Crystal	Symmetry	Case	Functional	Product of bulk resistivity and electron mean free path for current along a, with constant mean free path [×10⁻¹⁶ Ω m²]	ρ₀λ product along b (constant mean free path approximation) [×10⁻¹⁶ Ω m²]	(ρ₀λ)_c, constant mean free path [×10⁻¹⁶ Ω m²]	Resistivity × mean free path (constant MFP, based on direction-averaged conductivity) [×10⁻¹⁶ Ω m²]
TiRhSi	Pnma	r2SCAN structure, axes b < a < c	r2SCAN with spin–orbit coupling	21.8	14.8	13.2	15.9